DFT results

| formula | symmetry | case | method | remark | calculated electronic band gap [eV] | lab value |
|---|---|---|---|---|---|---|
| MnCoF6 | R-3, rhombohedral | - | DFT-PBEsol | not the ground state | 0.00 | - |
| Cs3TaS2Se2 | Fmm2, orthorhombic | +2% biaxial strain in the (001) plane | hybrid DFT (HSE06) | - | 3.39 | - |
| Zn2GeO4 | I-42d, tetragonal | on the lattice of Zn2SiO4 | SOGGA11 | - | 2.64 | unstrained Zn2GeO4 (R-3): band gap = 4.9 eV (300 K) |
| Rb2Li2Cd2SeS3 | C2, monoclinic | - | hybrid DFT (HSE06) | - | 2.86 | - |